First-principles data

SrCoZn2Ga (P4/mmm) | DFT (r2SCAN) | shortest Co–Ga bond length 2.27 Å | shortest Co–Zn bond length 2.34 Å | shortest Sr–Zn bond length 3.26 Å
C9H14BrN (P21) | r2SCAN+rVV10 | electron effective mass m* 2.10 m_0
LaMgZr2 (P4mm) | DFT (r2SCAN) | average Bader volume of La 30.9 Å3 | average Bader volume of Mg 17.6 Å3 | average Bader volume of Zr 28.0 Å3
In4Bi (Cmce) | r2SCAN+rVV10 | In 5s orbital occupancy per atom 1.3 | normalized first moment of the occupied In 5s projected density of states about EF -4.84 eV | In 5p orbital occupancy per atom 1.7 | normalized first moment of the occupied In 5p projected density of states about EF -3.45 eV | Bi 6s orbital occupancy per atom 1.7 | normalized first moment of the occupied Bi 6s projected density of states about EF -10.68 eV
HfCoGe2 (P4/nmm) | DFT (r2SCAN) | shortest Co–Ge bond length 2.35 Å | smallest germanium–germanium separation d_min 2.70 Å | shortest Hf–Ge bond length 2.81 Å
C4H12N6O3 (P-1) | r2SCAN+rVV10 | C11 20.3 GPa | C12 9.7 GPa | C13 11.3 GPa | C22 28.0 GPa | C23 11.6 GPa | C33 23.6 GPa
Zr5Pb3Te (P63/mcm) | DFT (r2SCAN) (remark: metallic, and in good metals electrons carry most of the heat) | electron thermal conductivity ke at 300 K (WF law) 11 W/m·K | bulk/shear modulus ratio 1.79 | speed of sound (longitudinal) 4.32 km/s | transverse acoustic velocity 2.44 km/s | vm 2.71 km/s | θD 283 K | minimum phonon thermal conductivity 0.63 W/m·K
YZnSi (I41md) | DFT (r2SCAN) | average Bader charge of Y 1.68 e | average Bader charge of Zn -0.60 e | average Bader charge of Si -1.09 e
Mg4Hf (I4/mmm) | DFT (r2SCAN) | Fermi-level DOS projected onto Hf 5d orbitals (per eV per Hf atom) 1.28
La2Ni2GeP (P-6m2) | DFT (r2SCAN) | C11 162 GPa | C12 93.8 GPa | C13 66.3 GPa | C33 151 GPa | C44 45.7 GPa
Ca2ScWO6 (C2/m) | r2SCAN+U shifted to the HSE06 gap | refractive index at 589 nm in a direction 60° from the a axis 2.24 | refractive index n for 589 nm light polarised at 37° to the c axis 2.31 | index of refraction at 589 nm along a principal axis tilted 27° from b 2.32
La4RuAg (F-43m) | DFT (r2SCAN) | real relative permittivity (n² − k²) at 633 nm -5.8 | imaginary part of the dielectric function at 633 nm 20
C4H4Br2O4 (P21/c) | hybrid DFT (HSE06) | theoretical VBM–CBM gap 4.97 eV
Ga2ZrF6 (C2/m) | r2SCAN+rVV10 | crystal density 3.71 g/cm³
C20H20N2O6 (P-1) | r2SCAN+rVV10 shifted to the HSE06 gap | n(0) 1.82 | electronic contribution to the dielectric constant 3.30 | refractive index at 589 nm 1.89 | static electronic birefringence 0.451 | birefringence at 589 nm 0.560 | Abbe's number 13
NaCa2PuO6 (P21/c) | r2SCAN shifted to the HSE06 gap | refractive index n for 589 nm light polarised at 10° to the c axis 2.13 | refractive index nb at 589 nm 2.14 | refractive index at 589 nm nearly parallel to a* 2.18